With DFT-HSE06, we obtain for BaCaPH (P63mc) a calculated band gap of 2.48 eV. Calculations on Ba2MnWO6 (Fm-3m) (pressurized to 10 GPa) with DFT-HSE06 yield a magnetic moment of 0.50 μB/atom.